Calculations on NbSi (Cmcm) with r2SCAN yield a transverse elastic wave velocity in the polycrystal of 4.025 km/s and a Debye temperature (elastic) of 537.0 K. With GLLB-SC, we obtain for ordered Ba0.75Ca0.25Te (Cmmm) (remark: doubtful) a conduction-band effective mass of 0.40 m0.